At the r2SCAN level, Cu2MgO4 (space group Pbcm, orthorhombic) shows a ΔE_hull of 12 meV atom⁻¹, a cohesive energy of the solid of 4.26 eV per atom and a ρ of 5.25 g cm⁻³.